Computed values

crystal & space group & case & functional & result \\
\hline
Rb₂PdO₂ & Immm, orthorhombic & (010) facet, thickness t = 12.3 Å & HSE06 & valence band maximum below the vacuum level 3.09 eV \\
SbAsSSe₂ & Cm, monoclinic & - & r2SCAN+D3(BJ) & ΔE_f -0.21 eV per atom \\
Ta₂NbMoSe₈ & Imm2, orthorhombic & point defect V_Se[0] (site 4 of 4), simulation box of 24 atoms & HSE06 & DOS near E_F (about ±0.4 eV) 0.295 states/eV per atom \\
YbCeSe₃ & Cmcm, orthorhombic & - & PET-OMat-S (machine-learned potential) & ΔE_f -1.85 eV per atom \\
Sc₃Au₂Al₃Zn & Cm, monoclinic & - & r2SCAN & volumetric mass density 6.902 g/cm3; average nearest-neighbor distance 2.663 Å; cell length a 9.876 Å; lattice parameter b 4.406 Å; lattice parameter c 8.471 Å; β angle of the conventional unit cell 118.2 deg \\
TiGeO₄ & C2/m, monoclinic & (100) facet, thickness t = 14.0 Å & TASK & computed E_g (direct) 3.033 eV \\
YPt₆Ga & P4/mmm, tetragonal & point defect Sn_Ga, site fraction 1/4 & r2SCAN & DOS near E_F (about ±0.4 eV) 0.561 states/eV per atom \\
Nb₆RhAu & Pm3̄, cubic & point defect Rh_Au[0], simulation box of 32 atoms & r2SCAN & DOS near E_F (about ±0.4 eV) 0.965 states/eV per atom \\